Calculated properties

Q: What does r2SCAN, from the elastic constants give for rock-salt SrO?
A: The polycrystalline longitudinal sound velocity is 5.89 km/s, the v_t (polycrystal) is 3.46 km/s and the elastic Debye temperature is 442 K.
Experiment gives it a longitudinal speed of sound of 5.674 km/s (300 K, Hill average of single-crystal elastic constants), a transverse speed of sound of 3.423 km/s (rock salt, single crystal, 298 K, Hill average from single-crystal constants, ultrasonic pulse) and a Debye temperature of 438.1 K (rock salt, 298 K, from elastic constants, Hill average of single-crystal elastic constants, ultrasonic pulse).

Q: What does r2SCAN with independent particles and HSE06's gap give for AlTa2O6 (aluminum tantalum oxide) in P42/mnm, tetragonal (gap: HSE06, wavelength: 589, thickness: 500)?
A: The variation of the optical absorption onset with polarisation is 0.07 eV, the α at λ = 589 nm is 7.76 per μm, the theoretical maximum solar cell efficiency for a film 500 nm thick is 27.9 % and the independent-particle electronic dielectric constant is 5.82.

Task: estimate the r2SCAN+rVV10 result for intermetallic CaNiIn4 in Cmcm, orthorhombic.
Answer: magnetic moment per atom 0.00 μB per atom

Q: What does r²SCAN give for intermetallic SmZn2 in Imma, orthorhombic?
A: The lowest principal value of ρ_e-ph at 300 K from the r2SCAN functional is 50.08 μΩ·cm.

Q: What does DD-r2SCANH with spin-orbit coupling give for BaPd2S4 in P21/m?
A: The smallest vertical gap relative to the band gap E_g, both from DD-r2SCANH is 0.18 eV.

Task: estimate the r²SCAN result for the (010) facet of VO2(B).
Answer: work function φ 4.97 eV
In experiments on VO2 (P21/c), the work function is 4.81 eV.

Q: What does HSE give for InAl2P3 (indium aluminum phosphide) in Cc, monoclinic?
A: The calculated direct band gap is 2.51 eV, the calculated band gap including spin-orbit coupling is 2.29 eV, the density is 3.29 g/cm³ and the ΔE vs. competing phases is 5 meV/atom.

Task: estimate the r²SCAN result for intermetallic Mn2Ga3 in P4/m, tetragonal.
Answer: calculated band gap 0.00 eV

Q: What does r²SCAN give for V5Ge2B in I4/mcm?
A: The density is 6.88 g/cm³, the ΔE vs. competing phases is 49 meV/atom, the atomization energy per atom is 5.16 eV per atom and the D(E_F) is 0.54 per eV per atom.

Task: estimate the r²SCAN result for the (101) surface of Ag2HgGeSe3S in P1 (remark: perhaps lowered by a distortion).
Answer: γ_surf 0.32 J m⁻²

Q: What does r²SCAN give for Hf3Ge (hafnium germanide) in P42/n, tetragonal?
A: The magnetic moment per atom is 0.00 μB per atom.

Task: estimate the r²SCAN result for the (110) intermetallic Nb8Tc surface in I4/mmm, tetragonal.
Answer: γ_surf 2.33 J m⁻²

Task: estimate the r2SCAN+U result for MgNi2F6 (magnesium nickel fluoride) in P-31m, trigonal.
Answer: volume per atom 10.8 Å³ per atom

Task: estimate the phonons alone in PBEsol, at 300 K result for Ho2Cu4GaSi3 (holmium copper gallium silicide) in P4mm, tetragonal.
Answer: electron MFP at 300 K 14.9 nm

Task: estimate the r²SCAN result for Zr2TiO6 (zirconium titanium oxide) in Pbcn, orthorhombic.
Answer: calculated band gap 3.80 eV

Task: estimate the r²SCAN result for NdOCl in P4/nmm, tetragonal.
Answer: density 5.82 g/cm³ and ΔE vs. competing phases -190 meV/atom